HISS+SOC gives the (11-20) surface of PtB (P-3m1) (4.6 Å film) a DOS within ~0.2 eV of EF of 0.233 states/eV per atom.
rev-vdW-DF2 gives a (010) film of VNi2Ge (about 8 Å thick (on the ordered crystal's own axes)) a DOS within ~0.2 eV of EF of 0.799 states/eV per atom.
PBEsol gives the (1 0 0) surface of CaRuRhAs2 (I-4m2) (6.1 Å film) a DOS within ~0.2 eV of EF of 0.444 states/eV per atom.
PBEsol predicts that a (110) surface slab of Ta4Rh (about 10 Å thick ({310} on the underlying cubic axes), with V for the outermost Ta) has a DOS within ~0.2 eV of EF of 1.312 states/eV per atom, a spin polarization near EF of 19.57 % and a largest atomic spin magnetic moment of 1.643 Bohr magnetons.
BEEF-vdW gives the (1 1 0) surface of VMnFeGa (F-43m) (6.0 Å film) (remark: doubtful) a DOS within ~0.2 eV of EF of 0.847 states/eV per atom, a spin polarization near EF of -29.06 % and a largest atomic spin magnetic moment of 3.518 Bohr magnetons.
r2SCAN+SOC gives the (1 0 1) surface of PtAu4 (I4/m) (6.9 Å film) a DOS within ~0.2 eV of EF of 0.357 states/eV per atom.
r2SCAN gives WSiC2 (R3m) a DOS within ~0.2 eV of EF of 0.391 states/eV per atom and a mean Fermi speed of 3.485 10⁵ m/s.
PBEsol predicts that the (11-20) surface of Mg6Pd2Cu (P-3m1) (9.1 Å film) (remark: doubtful) has a DOS within ~0.2 eV of EF of 0.401 states/eV per atom.
SOGGA gives the (1 1 0) surface of MgAg2Cu (Fm-3m) (6.7 Å film) (remark: doubtful) a DOS within ~0.2 eV of EF of 0.413 states/eV per atom.
optB88-vdW predicts that the (010) surface of GeSiC (Cm) (8.3 Å film) (remark: doubtful: the cell may not be fully relaxed) has a DOS within ~0.2 eV of EF of 0.330 states/eV per atom.
r2SCAN+rVV10 gives the (0001) surface of IrZn2Ge (P63/mmc) (12.3 Å film) a DOS within ~0.2 eV of EF of 0.195 states/eV per atom.
SOGGA gives Zr2Ti3C5 (Immm) a DOS within ~0.2 eV of EF of 0.156 states/eV per atom.